Computed values

HSE gives CeSn3O8 (Pm-3m) a theoretical energy band gap of 1.96 eV. HSE predicts that S₂Se₃Te₂Zn₇ (R3m, No. 160) has a theoretical energy band gap of 1.34 eV. r²SCAN-L gives CLa₂ (P3̄m1, No. 164) a theoretical energy band gap of 0.00 eV. evGW@r²SCAN gives Ag₂CrInO₄ (C2/m, No. 12) (remark: not the ground state) a theoretical energy band gap of 2.16 eV. HISS gives ScRhNiGa (F-43m) a theoretical energy band gap of 0.00 eV. HSE predicts that ordered Sc₀.₅In₀.₂₅Ga₀.₂₅N (P3m1, No. 156) (-0.8% uniaxial strain parallel to [0001]) has a theoretical energy band gap of 2.48 eV. EV93 predicts that GeSiC2 (R3m) (at 20 GPa) has a theoretical energy band gap of 0.31 eV. AM05 gives Al₂Ni₃PdTi₂ (P4̄m2, No. 115) ([001]–[100] shear strain: +4.5%) a theoretical energy band gap of 0.00 eV. HSE predicts that Al₂CdPd₉ (P3̄m1, No. 164) has a theoretical energy band gap of 0.00 eV. HSE predicts that VP4 (C2/c) (-2.4% biaxial strain in the (100) plane, other dimensions held) has a theoretical energy band gap of 0.00 eV. PBEsol+D3(BJ) gives ordered HgSn₀.₅Ge₀.₅Sb₂ (I4̄, No. 82) a theoretical energy band gap of 0.00 eV. SG4 predicts that CSi₂ (I4̄m2, No. 119) (lattice parameters set to Ge₂C values) has a theoretical energy band gap of 0.00 eV.